DFT results

rhombohedral KH (#160) was studied in r2SCAN (remark: without LO-TO splitting), where its highest zone-center phonon frequency equals 812 cm-1.

Within PBEsol, monoclinic Ba2CdB2O6 (#12) (+1% [010] uniaxial strain) is found to have a calculated band gap of 3.30 eV.

tetragonal Na2LiInI4 (#139) was studied in HSE06, where its lowest optical phonon at the zone centre (negative if imaginary) equals -118.4 cm⁻¹.

Within PET-OMat-S (machine-learned potential), SrNiCu2 (R3m) (remark: without LO-TO splitting) is found to have a highest zone-center phonon frequency of 247 cm-1.

Within r2SCAN, trigonal Mg2Y3Zn (#164) is found to have a density of states within about 0.2 eV of the Fermi level of 1.031 states/eV per atom, a Drude plasma energy (mean over directions) of 3.579 eV, a Drude plasma energy (in the basal plane) of 3.631 eV, a Drude plasma energy (along c) of 3.473 eV, a resistivity times mean free path, ρλ (mean over directions) of 13.95 10⁻¹⁶ Ω m² and a resistivity times mean free path, ρλ (in the basal plane) of 14.06 10⁻¹⁶ Ω m².

Within PET-OMat-S (machine-learned potential), hexagonal Nb4C2SnS (#187) is found to have an elastic constant C44 of 112.8 GPa, a Poisson's ratio (Hill average) of 0.241, a longitudinal speed of sound in a polycrystal of 6.334 km/s, a transverse speed of sound in a polycrystal of 3.701 km/s and an elastic Debye temperature of 494.9 K.

Within HSE06, tetragonal LiAgAl2S4 (#121) is found to have a calculated band gap of 3.47 eV.

Within r2SCAN, BeCd2SeTe2 (P3m1) is found to have a calculated smallest direct gap of 1.026 eV.

Within HSE06, cubic Ba2ZnSeO6 (#225) is found to have a formation energy of -1.77 eV/atom.

tetragonal BeZnSnPbBi4 (#82) was studied in vdW-DF2, where its formation energy equals 0.12 eV/atom.

Within r2SCAN, tetragonal V3Al (#123) is found to have a lattice constant a of 3.067 Å, a lattice constant c of 5.848 Å, a density of 5.429 g/cm³ and a mean distance to the nearest neighbour of 2.578 Å.

hexagonal ZnO (#186) (+1% (11-20) biaxial strain, out-of-plane dimension fixed) was studied in HSE06, where its lowest optical phonon at the zone centre (negative if imaginary) equals 32.87 cm⁻¹.

Within HSE06, SrYIr4 (F-43m) is found to have a bulk modulus of 190 GPa.

Within SCAN, cubic NaCaAs (#216) is found to have a calculated smallest direct gap of 2.212 eV.

monoclinic TiWGe2Si2 (#5) was studied in PBEsol, where its longitudinal speed of sound in a polycrystal equals 6.109 km/s, its transverse speed of sound in a polycrystal equals 3.603 km/s and its elastic Debye temperature equals 488.9 K.

PdPtIn2 (Fm-3m) was studied in HSE06, where its formation energy equals -0.68 eV/atom.